Simulation summary

* Ag$_{2}$CuF$_{6}$In (P2$_{1}$/c): DFT-r2SCAN average QTAIM atomic volume of Ag 18.9 Å3, average QTAIM atomic volume of Cu 11.1 Å3, average QTAIM atomic volume of In 11.2 Å3, average QTAIM atomic volume of F 12.9 Å3
* Li3PaI7 (Cm): r²SCAN+rVV10 number of electrons in occupied 6d states per Pa atom 2.4, number of electrons in occupied 5f states per Pa atom 1.8, centre of gravity of the occupied Pa 5f states with respect to the top of the valence band -0.88 eV, number of electrons in occupied 5p states per I atom 5.4, centre of gravity of the occupied I 5p states with respect to the top of the valence band -2.52 eV
* CaPt2Sn (P63/mmc): DFT-r2SCAN cell volume per atom 20.3 Å^3/atom
* Ca$_{3}$Ga$_{2}$Si$_{3}$ (Cmcm): DFT-r2SCAN V$_{zz}$(Ga) -1.28 ×10²¹ V/m², Ga-site field-gradient asymmetry parameter 0.33, Ga quadrupolar coupling constant C$_{Q}$ (absolute value) 5.31 MHz, maximum gallium nuclear quadrupole resonance (NQR) frequency 2.70 MHz
* Hf$_{5}$NiSb$_{3}$ (P6$_{3}$/mcm): DFT-r2SCAN ε$_{2}$ at 0.5 eV excluding the intraband (Drude) term 58, ε$_{2}$ at 0.75 eV excluding the intraband (Drude) term 51, ε$_{2}$ at 1 eV excluding the intraband (Drude) term 34, ε$_{2}$ at 1.25 eV excluding the intraband (Drude) term 26, ε$_{2}$ at 1.5 eV excluding the intraband (Drude) term 23, ε$_{2}$ at 2 eV excluding the intraband (Drude) term 21
* MgPd$_{6}$Pt$_{2}$ (P4$_{2}$/mnm): DFT-r2SCAN average QTAIM atomic volume of Mg 5.1 Å3, average QTAIM atomic volume of Pd 15.5 Å3, average QTAIM atomic volume of Pt 18.4 Å3
* I$_{4}$Ra$_{4}$Rh (C2/m): r²SCAN+rVV10 avg. Bader charge (Ra) 1.30 e, avg. Bader charge (Rh) -1.96 e, avg. Bader charge (I) -0.81 e
* F$_{6}$HgPbRb$_{2}$ (Fm$\bar{3}$m): DFT-HSE06 calculated smallest direct band-gap energy E$_{g}$,dir 4.17 eV, calculated band-gap energy (incl. SOC) 3.21 eV, calculated smallest direct gap including spin–orbit coupling (SOC) 4.06 eV
* Ca$_{2}$Pt$_{6}$Si$_{3}$ (P$\bar{6}$2m): DFT-r2SCAN ε$_{2}$ at 0.5 eV excluding the intraband (Drude) term 56, ε$_{2}$ at 0.75 eV excluding the intraband (Drude) term 42, ε$_{2}$ at 1 eV excluding the intraband (Drude) term 35, ε$_{2}$ at 1.25 eV excluding the intraband (Drude) term 21, ε$_{2}$ at 1.5 eV excluding the intraband (Drude) term 20, ε$_{2}$ at 2 eV excluding the intraband (Drude) term 18
* FeIr$_{2}$Mn (P4/mmm): DFT-r2SCAN Drude plasma energy ħΩ_p 4.50 eV, v$_{F}$,rms 5.01 ×10⁵ m/s, resistivity–mean free path product (ρλ) 13.3 ×10⁻¹⁶ Ω m², lowest plasma frequency ω$_{p}$ 3.92 eV, maximum plasma energy ħω_p 4.76 eV, resistivity–mean free path product along the best axis 11.9 ×10⁻¹⁶ Ω m²
* Ag$_{2}$GePd$_{6}$ (P$\bar{6}$2m): DFT-r2SCAN Drude plasma energy ħΩ_p 4.94 eV, v$_{F}$,rms 6.70 ×10⁵ m/s, resistivity–mean free path product (ρλ) 14.0 ×10⁻¹⁶ Ω m², lowest plasma frequency ω$_{p}$ 4.48 eV, maximum plasma energy ħω_p 5.74 eV, resistivity–mean free path product along the best axis 9.89 ×10⁻¹⁶ Ω m²
* Ba$_{2}$Ca$_{6}$Ir (Fm$\bar{3}$m): DFT-r2SCAN Fermi-level density of states 0.77 per eV per atom
* NbS$_{3}$ (P2$_{1}$/c): r²SCAN+rVV10 cell volume per atom 19.2 Å^3/atom
* Ag$_{2}$NpRb$_{2}$Te$_{4}$ (C2/m), 237Np Mössbauer spectrum: r²SCAN+rVV10 neptunium isomer shift referenced to NpAl$_{2}$ 8 mm/s
* Na2LiInSb2 (Ibam): r²SCAN+rVV10 average QTAIM atomic volume of Na 11.1 Å3, average QTAIM atomic volume of Li 4.0 Å3, average QTAIM atomic volume of In 25.5 Å3, average QTAIM atomic volume of Sb 54.7 Å3
* CaO$_{7}$Rb$_{2}$Ta$_{2}$ (I4/mmm): DFT-r2SCAN effective mass of electrons 0.48 m_0